First-principles data

formula & space group & case & functional & CBM depth below vacuum [eV] \\
\hline
MgBrAt & C2/m & 2D form, number of layers: 2 & optPBE-vdW & 3.10 \\
ordered AlAs₀.₄Sb₀.₆(0 1 0) surface & Cm & film thickness 6.3 Å & rev-vdW-DF2 & 5.07 \\